Calculated properties

When ordered Hg0.5Cd0.5O in R-3m, no. 166 is calculated with DFT-HSE06, the calculated band gap is 1.9 eV.

When Ag1 Ba2 Se3 in Cmcm, no. 63 is calculated with r2SCAN+rVV10, the ρ × λ (worst axis) is 93.4 ×10⁻¹⁶ Ω m².

We ran DFT-r2SCAN on Ag7 Au3 In2 in Cmmm, no. 65 and found that its Bader partial charge averaged over Ag sites is 0.02 e, its Bader partial charge averaged over Au sites is -0.43 e and its Bader partial charge averaged over In sites is 0.56 e.

When Pd2AgAu3 in Fddd is calculated with DFT-r2SCAN, the G is 40.1 GPa, the Young's modulus is 111 GPa, the Poisson's ratio (μ) is 0.38, the mass per unit volume is 15.3 g/cm³, the B is 156 GPa and the elastic anisotropy (universal index) is 0.96.

We ran DFT-r2SCAN on Ba3 Ca1 O9 Tc2 in P-3m1, no. 164 and found that its m* of holes parallel to the (001) plane is 2.1 m0 and its hole effective mass along the c axis is 16 m0.

We ran r2SCAN+U on Cr1 Mg1 O5 P1 in C2/c, no. 15 and found that its ⟨μ_spin(Cr)⟩ including induced moments is 3 μB.

We ran DFT-HSE06 on Er4 F1 Na5 O16 Si4 in I-4, no. 82 (remark: 4f levels left out) and found that its calculated band gap is 6.7 eV.

We ran r2SCAN+U on O6 Ra2 W1 Yb1 in Fm-3m, no. 225 and found that its V/N is 15 Å³ per atom.

When C3H8N2S2 in P2_1/c, no. 14 is calculated with r2SCAN+rVV10, the formation energy per atom is -0.2 eV per atom.

We ran r2SCAN+SOC on Ba1 H4 Mg1 Ni1 in P2_13, no. 198 and found that its spin-splitting energy ΔE (VB) is 13 meV, its spin-splitting energy ΔE (CB) is 9 meV and its spin-splitting strength α in the conduction band is 0.17 eV Å.

When As3 Sr5 in P6_3/mcm, no. 193 is calculated with r2SCAN+rVV10, the Bader partial charge averaged over Sr sites is 1.31 e and the Bader partial charge averaged over As sites is -2.06 e.

When Ge6 Ir7 Tb4 in Im-3m, no. 229 is calculated with DFT-r2SCAN, the ε″ (interband, 3 eV) is 18 and the ε″ (interband, 5 eV) is 11.

When ordered Ti3In0.5Al0.5 in P-6m2, no. 187 is calculated with DFT-r2SCAN, the interband ε_2 averaged over 800–2500 nm is 48.

We ran DFT-r2SCAN on Mn12 Zr1 in C2, no. 5 and found that its zirconium 4d occupation number per atom is 3.3, its normalized first moment of the occupied Zr 4d projected density of states about E_F is -1.84 eV, its manganese 3d occupation number per atom is 5.6 and its normalized first moment of the occupied Mn 3d projected density of states about E_F is -3.33 eV.

We ran r2SCAN+rVV10 on Ba2GeSbAs in P21/m and found that its EFG tensor eigenvalue V_zz for Ge is -10.2 ×10²¹ V/m², its electric field gradient asymmetry η at the germanium nucleus is 0.65, its magnitude of the Ge quadrupole coupling constant is 48.4 MHz, its highest nuclear quadrupole resonance frequency of germanium is 7.78 MHz, its EFG tensor eigenvalue V_zz for Sb is 27.9 ×10²¹ V/m² and its electric field gradient asymmetry η at the antimony nucleus is 0.89.

We ran DFT-r2SCAN on La6 N1 Pt1 Rh2 in R3, no. 146 and found that its Drude plasma frequency is 1.43 eV, its root-mean-square Fermi velocity is 1.62 ×10⁵ m/s, its λ × ρ_0 is 41.3 ×10⁻¹⁶ Ω m², its minimum plasma frequency is 1.39 eV, its maximum plasma energy ħω_p is 1.45 eV and its ρλ product along the best axis is 40.5 ×10⁻¹⁶ Ω m².